Calculated properties

The (110) face of tetragonal Co<sub>5</sub>Mn [P4/mmm] (slab thickness = 3.4 Å) was studied in PET-OMat-S (machine-learned potential), where its surface energy σ equals 2.50 J/m².